Calculated properties

GGA-PBEsol predicts that Ta2V2WMo (P4mm) (lattice parameters set to Ta2V2WCr values) has a density of states within about 0.2 eV of the Fermi level of 0.977 states/eV per atom.
HSE12s predicts that IrPdCuGa (F-43m) has a density of states within about 0.2 eV of the Fermi level of 0.260 states/eV per atom and a mean Fermi velocity of 7.604 10⁵ m/s.
r²SCAN predicts that IrPdHf2 (Fm-3m) has a density of states within about 0.2 eV of the Fermi level of 0.727 states/eV per atom, a mean Fermi velocity of 4.952 10⁵ m/s, a Drude plasma energy (mean over directions) of 5.399 eV and a resistivity times mean free path, ρλ (mean over directions) of 8.666 10⁻¹⁶ Ω m².
LDA (VWN) gives TiP-type ZrAs (P63/mmc) (10 GPa) a density of states within about 0.2 eV of the Fermi level of 0.290 states/eV per atom.
PBEsol+SOC gives YZn2Al (R-3m) a density of states within about 0.2 eV of the Fermi level of 0.516 states/eV per atom and a mean Fermi velocity of 6.145 10⁵ m/s.
HSE gives Cu4Ni (C2/m) a density of states within about 0.2 eV of the Fermi level of 0.293 states/eV per atom.
OFR2 gives Ti2AlC (R-3m) (-1.5% biaxial strain in the (11-20) plane) a density of states within about 0.2 eV of the Fermi level of 0.349 states/eV per atom, a mean Fermi velocity of 4.062 10⁵ m/s, an energy relative to the unstrained cell of 7.225 meV/atom and a mean in-plane stress, positive in tension of -5.294 GPa.
revTPSS predicts that TiNbCN (P4mm) has a density of states within about 0.2 eV of the Fermi level of 0.412 states/eV per atom.
r²SCAN predicts that Ca2LaNi (P4mm) has a density of states within about 0.2 eV of the Fermi level of 0.898 states/eV per atom, a mean Fermi velocity of 2.800 10⁵ m/s, a Drude plasma energy (mean over directions) of 3.034 eV, a Drude plasma energy (in the basal plane) of 3.142 eV, a Drude plasma energy (along c) of 2.804 eV and a resistivity times mean free path, ρλ (mean over directions) of 20.95 10⁻¹⁶ Ω m².
r²SCAN gives Co3In2Ge2 (Immm) a density of states within about 0.2 eV of the Fermi level of 0.544 states/eV per atom.
TASK gives In2Ga2SbN5 (R3m) a density of states within about 0.2 eV of the Fermi level of 0.301 states/eV per atom.
BEEF-vdW predicts that WMo2Ru5 (Fmm2) has a density of states within about 0.2 eV of the Fermi level of 0.826 states/eV per atom.
GGA-PBEsol predicts that Al3N2As (I-4m2) has a density of states within about 0.2 eV of the Fermi level of 0.103 states/eV per atom.
r2SCAN+rVV10 predicts that Sc3Sb2 (R-3m) has a density of states within about 0.2 eV of the Fermi level of 0.917 states/eV per atom.
WC gives MgSnTe2 (R-3m) (2 GPa) a density of states within about 0.2 eV of the Fermi level of 0.029 states/eV per atom.
OFR2 predicts that MnRu3Ga2 (P-3m1) (on the lattice of MnNi3Ga2) has a density of states within about 0.2 eV of the Fermi level of 0.508 states/eV per atom, a spin polarisation near the Fermi level of 10.93 % and a largest spin moment on one atom of 2.367 μB.
r²SCAN predicts that MnP-type PdSi (-3.6% [001] uniaxial strain, lateral dimensions fixed) has a density of states within about 0.2 eV of the Fermi level of 0.259 states/eV per atom, an energy relative to the unstrained cell of 16.27 meV/atom and a uniaxial stress, positive in tension of -10.09 GPa.
rev-vdW-DF2 gives Ti2NbZn (I4/mmm) a density of states within about 0.2 eV of the Fermi level of 1.100 states/eV per atom and a mean Fermi velocity of 2.710 10⁵ m/s.
r2SCAN+D3(BJ)-ATM predicts that Zr4InC2S (P-6m2) has a density of states within about 0.2 eV of the Fermi level of 0.219 states/eV per atom.
r2SCAN+rVV10 gives Mg2YPd2 (I4/mmm) a density of states within about 0.2 eV of the Fermi level of 0.477 states/eV per atom.
GGA-PBEsol gives phi-AgIn2 (I4/mcm) (-4.5% biaxial strain parallel to (110)) a density of states within about 0.2 eV of the Fermi level of 0.363 states/eV per atom and a mean in-plane stress, positive in tension of -4.878 GPa.
r2SCAN+SOC gives Ga2Al3P3Sb2 (R3m) (lattice parameters set to Ga2Al3P3As2 values) a density of states within about 0.2 eV of the Fermi level of 0.039 states/eV per atom.
GGA-PBEsol predicts that HfTa2TiN2 (Pm) has a density of states within about 0.2 eV of the Fermi level of 0.348 states/eV per atom, a shear modulus (Hill average) of 137.3 GPa, a Young's modulus (Hill average) of 347.4 GPa, a Drude plasma energy (mean over directions) of 2.857 eV, a resistivity times mean free path, ρλ (mean over directions) of 23.22 10⁻¹⁶ Ω m² and a Poisson's ratio (Hill average) of 0.265.
DFT-LDA gives AuAg (P-3m1) a density of states within about 0.2 eV of the Fermi level of 0.303 states/eV per atom and a mean Fermi velocity of 12.20 10⁵ m/s.